First-principles data

Task: estimate the HSE06 result for AgBiW2O8 (P-1).
Answer: bulk modulus 90 GPa

Task: estimate the PBEsol result for LaLuCu2O2Se2 (P4mm) (-2.4% [100] uniaxial strain).
Answer: volume 16.2 Å³/atom

Q: What does PBEsol+D3(BJ) give for SrGe3Si (I4mm)?
A: The formation energy is -0.28 eV/atom.

Task: estimate the PBEsol result for K3InI4 (I4/mmm) (+3% uniaxial strain along [100]).
Answer: mean electronic relative permittivity 3.910 and long-wavelength refractive index (mean over directions) 1.977

Task: estimate the LDA result for ScBi3Se4Te2 (Cm) (remark: doubtful).
Answer: hole mass (harmonic mean over directions) 0.597 m_e

Task: estimate the MACE-MPA-0 (machine-learned potential) result for Ga3B4P7 (I-4m2) (-2% (100) biaxial strain) (remark: without LO-TO splitting).
Answer: highest zone-center phonon frequency 526 cm-1

Q: What does PBEsol give for Li6AsP (P-6m2)?
A: The formation energy is -0.71 eV/atom.

Q: What does r2SCAN give for NaCaScF6 (P3)?
A: The volume is 11.2 Å³/atom.

Task: estimate the MACE-MPA-0 (machine-learned potential) result for Ag6Ga (C2/m).
Answer: volume 17.8 Å³/atom

Task: estimate the OFR2 result for Mg2RuGa3 (R-3m).
Answer: volume 16.1 Å³/atom

Task: estimate the rev-vdW-DF2 result for delafossite LaCuO2 (R-3m) (-1.2% (0001) biaxial strain) (remark: doubtful: the differences between the cells may be largely numerical noise or rounding).
Answer: lowest optical phonon at the zone centre (negative if imaginary) 105.9 cm⁻¹

Q: What does r2SCAN+D3(BJ)-ATM give for BaSn2O3 (C2/c) (applied [001]–[010] shear of +1.5%)?
A: The theoretical smallest direct gap is 1.835 eV.